Simulation summary

crystal & symmetry & case & theory & V/N [Å³/atom] \\
\hline
In₆As₅N & P31m & ε_biax = -0.5% in the (101̄0) plane & PBEsol & 25 \\
ordered InP₀.₅As₀.₅ & P3m1 & - & MACE-MPA-0 (machine-learned potential) & 28 \\